First-principles data

crystal  symmetry  case  theory  result
Ta12CrAl5C6  P-62m, #189  double counting: fixed, bands: r2scan, kelvin: 600  r²SCAN+DMFT at 600 K with a fixed double counting, paramagnetic  paramagnetic DMFT band gap 0.0 eV; DMFT mass enhancement 1/Z 1.20; DMFT Sommerfeld coefficient per mole of formula units 31.2 mJ/(mol K²); maximum persistent local magnetic moment along one axis in the paramagnetic state (DMFT) 0.78 μB; largest equal-time local moment along one axis in DMFT 2.17 μB
NbV5C3  C2/m, #12  -  r²SCAN+DMFT at 600 K with a fixed double counting, paramagnetic  paramagnetic DMFT band gap 0.0 eV; DMFT mass enhancement 1/Z 1.23; DMFT Sommerfeld coefficient per mole of formula units 16.0 mJ/(mol K²); DMFT instantaneous local magnetic moment 1.81 μB; long-time μ_loc (DMFT) 0.18 μB